Calculated properties

amorphous InGaZnO4 of low density (5.24 g/cm³), O atom (bonded to 2 In and 1 Zn at 1.88 to 2.08 Å), defect-free, quenched sample 8 by LAK on r2SCAN geometries (remark: such values missed their lab check; a learned potential made the glass) -> C_Q(¹⁷O) 4.93 MHz